bare Ru(0001), surface Ru atom (bonded to 9 Ru, and to N of the adsorbate; level with the adsorbate-free surface's top heavy atom; one of 2 alike) beside intact adsorbed N2H4, coverage 0.99 per nm² by r2SCAN+rVV10 → d_min(Ru–Ru) 2.61 Å, max. Ru-Ru bond distance 2.75 Å, Ru–N(ads) bond length 2.19 Å